Calculated properties

formula & space group & method & result \\
\hline
orthorhombic SrAg2ZnIn & Imm2 & r2SCAN & reflectance (450 nm) 69 %; reflectance (550 nm) 77 %; reflectance (633 nm) 76 %; reflectance (650 nm) 76 % \\
monoclinic USnS4 & C2/m & r2SCAN+rVV10 shifted to the HSE06 gap & calculated onset above band gap 0.32 eV; onset of direct absorption at 10 per μm 1.59 eV; direct absorption at 589 nm 25 per μm; efficiency of an ideal solar cell 0.5 μm thick by direct absorption 21.3 % \\
rhombohedral LiHgSCl & R3m & r2SCAN+rVV10 & electron effective mass 0.12 electron masses \\
tetragonal La2AgGa & P4/mmm & r2SCAN & field gradient Vzz (Ga) -5.15 ×10²¹ V/m²; field gradient's asymmetry (Ga) 0.00; quadrupole coupling size (Ga) 21.3 MHz; highest NQR line (Ga) 10.6 MHz \\
cubic Zr4Ru2N & Fd-3m & r2SCAN & mean Bader charge (Zr) 1.47 e; mean Bader charge (Ru) -1.99 e; mean Bader charge (N) -1.89 e \\
monoclinic C6H18Cl4P2Re & P2_1/c & HSE06 & calculated band gap 2.58 eV \\
Sr3RhGa3 & C2/m & r2SCAN & resistivity times mean free path along worst axis 65.6 ×10⁻¹⁶ Ω m² \\
monoclinic SnN2F2 & Cm & r2SCAN+rVV10 & mean Bader basin volume (Sn) 23.5 Å³; mean Bader basin volume (N) 18.3 Å³; mean Bader basin volume (F) 16.8 Å³ \\
RbCeHgSe3 & Cmcm & r2SCAN+rVV10 & electrons per atom (filled shells, Rb 4p) 6.0; band centre from the valence band top (filled shells, Rb 4p) -11.66 eV; electrons per atom (filled shells, Ce 5d) 1.8; electrons per atom (filled shells, Ce 4f) 1.3; band centre from the valence band top (filled shells, Ce 4f) -0.26 eV; electrons per atom (filled shells, Hg 5d) 9.9 \\
tetragonal HfVSb & I4/mmm & r2SCAN & absorption of a small sphere in water (400 to 700 nm) 15 μm²/μm³; absorption of a small sphere in water (700 to 1350 nm) 5.4 μm²/μm³ \\
Cu2BeSiSe4 & I-42m & r2SCAN shifted to the HSE06 gap & calculated onset above band gap 0.09 eV; onset of direct absorption at 10 per μm 2.95 eV; direct absorption at 589 nm 2.7 per μm; efficiency of an ideal solar cell 0.5 μm thick by direct absorption 24.4 % \\
cubic CoRhGa2 & Fm-3m & r2SCAN & colour CIELAB (L*) 77; colour CIELAB (a*) 1; colour CIELAB (b*) 6; colour CIELAB (C*) 6 \\
monoclinic DyHo2YN4 & P2/m & r2SCAN & electron mass (along b) 0.19 m_e; electron mass (along [10−1]) 0.20 m_e; electron mass (along [101]) 0.20 m_e \\
tetragonal Sr4CaCr2O6S2 & P-4m2 & r2SCAN & energy above hull 80 meV/atom; cohesive energy 5.27 eV/atom; density 4.33 g/cm³ \\
monoclinic Zn3Fe2(SeO3)6 & P2_1/c & r2SCAN+U shifted to the HSE06 gap & onset of direct absorption at 1 per μm 3.62 eV; calculated onset above band gap 0.05 eV; onset of direct absorption at 10 per μm 3.84 eV; direct absorption at 589 nm 0.00 per μm; efficiency of an ideal solar cell 0.5 μm thick by direct absorption 0.8 % \\
Ta3Ru & Pm-3n & r2SCAN & volume 16.9 Å³ per atom \\